{"compound": "zircon-type O4PY", "experiment": "density 4.277 g/cm³ (xenotime, X-ray density)", "method": "r²SCAN", "calculated density [g cm⁻³]": 4.25, "energy relative to competing phases [meV atom⁻¹]": -193, "cohesive energy [eV atom⁻¹]": 6.43}